[SevenNet-l3i5 (machine-learned potential)] Co3Pt2Ni in P3m1, trigonal: volume per atom = 13.0 Å³/atom
[v2-sregTM] C8H6N2O2Te4 in P-1, triclinic, +1% biaxial strain in the (010) plane: average DOS within approximately ±0.4 eV of the Fermi level = 0.092 states/eV per atom
[HSE06] YLuC3N6 in Cm: optical absorption threshold at 10 per micron = 4.981 eV, R at 589 nm = 13.10 %, refractive index n (λ = 589 nm) = 2.134, imaginary refractive index (589 nm) = 0.000, refractive index n (λ = 193 nm) = 2.536, imaginary refractive index (193 nm) = 1.093
[r2SCAN] Cr8Ru in I4/mmm, tetragonal, -3% biaxial strain in the (001) plane: ε_zz (z normal to the (001) plane) = 2.087 %
[SevenNet-l3i5 (machine-learned potential)] BaGa2GeO6 in R-3, rhombohedral (remark: without LO-TO splitting): highest-frequency Γ mode without LO–TO splitting = 598 cm-1
[PBEsol] Ti3Co2Al3 in P-62m, hexagonal: bulk modulus = 148 GPa
[r2SCAN] LaAgSbF in P4/nmm, tetragonal, -2% uniaxial strain along [001]: volume per atom = 21.3 Å³/atom
[PET-OMat-S (machine-learned potential)] Au2CoGeS4 in Pmn21, orthorhombic (remark: not the ground state; doubtful: it relaxed to a cell whose proportions differ from the given one's by over 8%): G_VRH = 7.81 GPa, aggregate Young's modulus Y (VRH) = 19.64 GPa, Poisson's ratio (Voigt–Reuss–Hill average) = 0.258, longitudinal wave velocity of the polycrystalline aggregate = 2.005 km/s, S-wave velocity of the polycrystalline material = 1.146 km/s, Debye temperature from elastic constants = 133.7 K
[PBEsol] K4HgP2 in R-3m, +1% biaxial strain in the (11-20) plane, other dimensions held (remark: doubtful): directionally averaged hole effective mass (harmonic mean) = 2.252 m0
[WC] PtIr2NiGe4 in Pm, monoclinic (remark: doubtful: it includes the strain energy of another functional's geometry): heat of formation = -0.40 eV per atom
[HSE06+BSE] SrC4O4 in I41/amd, on the lattice of CaC4O4: ground-state direct-exciton binding energy = 2.550 eV, E_X (lowest bright state) = 4.447 eV, refractive index at 589 nm including excitonic effects = 1.806
[LDA] Mo2Sn3Se10 in C2/m, monoclinic (remark: doubtful: it includes the strain energy of another functional's geometry): heat of formation = -0.32 eV per atom
[r2SCAN] Hg4SSe2Te in R3m, +1.5% biaxial strain in the (10-10) plane: volume per atom = 30.6 Å³/atom
[PET-OMat-S (machine-learned potential)] CoAg2Al2 in Imm2, orthorhombic: G_VRH = 30.82 GPa, aggregate Young's modulus Y (VRH) = 83.69 GPa, Poisson's ratio (Voigt–Reuss–Hill average) = 0.358, longitudinal wave velocity of the polycrystalline aggregate = 4.418 km/s, S-wave velocity of the polycrystalline material = 2.080 km/s, Debye temperature from elastic constants = 280.6 K
[LDA] Hf3VSe8 in R-3m (remark: doubtful): average DOS within approximately ±0.4 eV of the Fermi level = 0.396 states/eV per atom, maximum spin magnetic moment on a single atom = 1.118 μ_B
[HSE06] Y2MnPt3Si4 in P-4m2, tetragonal: heat of formation = -0.93 eV per atom